First-principles data

formula; symmetry; case; method; remark; result; experiment
SnSi2Ge3; Cmc21; (010) surface, 10.5 Å film, hydrogen-capped; LDA; -; IP 3.68 eV; -
Sc2GaAlN4; C2/m; (010) surface, 7.7 Å film; LDA; -; calculated bandgap energy 0.97 eV; -
tetragonal AgPt6Hf; No. 123; -; r2SCAN; -; "cell length a 3.987 angstrom; c-axis length 7.982 angstrom"; -
monoclinic Al6NAsSb4; No. 5; -; SevenNet-l3i5+D3(BJ) (machine-learned potential); -; B_0 64 GPa; -
Sn2GeTe4; C2/m; -; LDA; -; "density of states within about 0.4 eV of the Fermi energy 0.386 states/eV per atom; polycrystalline shear modulus in the Voigt-Reuss-Hill approximation 16.05 GPa; Young's modulus E in the Hill approximation 42.49 GPa; Voigt-Reuss-Hill Poisson ratio ν_VRH 0.324; polycrystalline longitudinal elastic wave velocity v_l 3.074 km/s; polycrystalline transverse sound velocity 1.569 km/s"; -
cubic AuYCaGe; No. 216; (110) facet, slab thickness = 10.1 Å; LDA; -; work function Φ 3.10 eV; -
orthorhombic Al6Co5Fe; No. 65; neutral B interstitial, 36-atom simulation cell; EV93; -; density of states within about 0.4 eV of the Fermi energy 0.384 states/eV per atom; -
tetragonal Au3La2; No. 139; Pt-on-Au substitution (next to 6 Au and 8 La), substituted fraction x = 1/15; PBEsol; -; density of states within about 0.4 eV of the Fermi energy 0.610 states/eV per atom; -
cubic ReRa2AgS6; No. 225; -; OFR2; -; E_f -0.91 eV per atom; -
monoclinic Zr2Te3Se; No. 8; -; PBEsol; -; calculated bandgap energy 0.00 eV; -
tetragonal UOS; No. 129; -; PBEsol+SOC; -; "highest spin magnetic moment among all atomic sites 1.491 Bohr magnetons; largest orbital moment magnitude on any atom 2.004 Bohr magnetons"; ordered moment 1.9 μB (for U, 4.2 K)
tetragonal MnCaSb2; No. 129; (100) facet, slab thickness = 4.3 Å; PBEsol; not the ground state; "density of states within about 0.2 eV of the Fermi energy 0.389 states/eV per atom; highest spin magnetic moment among all atomic sites 3.364 Bohr magnetons"; -